1. CoNiB2 (space group Amm2), (010) slab, 8.6 Å film: PBE electron work function 4.78 eV
2. KSbS2 (space group C2/c), (001) slab, 5.9 Å film: PET-MAD-S 1.6 (machine-learned potential) E_surf 0.16 J/m²
3. Ti2CN (space group P4/mmm): PBE lattice constant a 3.032 Å, unit cell dimension c 4.290 Å, D_calc 5.126 g/cm3, mean nearest-neighbour distance 2.144 Å, minimum nearest-neighbour distance 2.144 Å
4. hafnium titanate (HfTiO4) (space group I-4m2), (100) slab, 7.8 Å film: HSE03 calculated minimum direct band gap 4.662 eV
5. Ge3Si (space group P-6m2): LDA calculated largest eigenvalue gap in the neighborhood of the Fermi level 0.215 eV, calculated energy separation between the highest filled and lowest empty states 0.215 eV
6. iron (Fe) (space group Fm-3m), (001) slab, 15.3 Å film: PBEsol (remark: doubtful) mean nearest-neighbour distance 2.360 Å, slab thickness between the outermost nuclei 13.46 Å, minimum nearest-neighbour distance 2.327 Å
7. GaAlP2 (space group Pmc2_1), (010) slab, 13.3 Å film: r2SCAN E_surf 0.94 J/m²
8. TiBrCl (space group P4/nmm), (100) surface, 4.6 Å film: PBEsol net magnetic moment μ 0.67 Bohr magnetons per atom
9. In2GaAlN4 (space group Pm), neutral aluminum vacancy (V_{Al}), 32-atom cell, from the pure elements: PBE E_form 8.82 eV
10. BiSb3S3Te3 (space group Cm), ultrathin sheet, 2 layers: PBEsol+D3 (remark: doubtful) electron affinity 4.55 eV
11. B2 nickel monoaluminide (space group Pm-3m), (101) slab, 12.2 Å film: PBE density of states N(E) averaged over approximately EF ± 0.2 eV 0.446 states/eV per atom
12. NaCl-type gadolinium nitride, (001) slab, 9.8 Å film: PBEsol (remark: doubtful: it includes the strain energy of another functional's geometry) E_surf 0.97 J/m²
13. Mg4TeSe3 (space group R3m), arsenic on the selenium site (As_{Se}) (site 1 of 3), under -3% of biaxial strain in the (0001) plane (on the ordered crystal's own axes), 1 in 12: PBE+D3(BJ) (remark: doubtful: it includes the strain energy of another functional's geometry) energy of substitution 2.73 eV
14. KYCdN2 (space group P-4m2): MACE-MPA-0 (machine-learned potential) bulk elastic modulus 45 GPa
15. LiCo3Fe3Ge4 (space group R3m): PBE net magnetic moment μ 0.54 Bohr magnetons per atom
16. Ga2AlPAs2 (space group P3m1): r2SCAN calculated minimum direct band gap 1.237 eV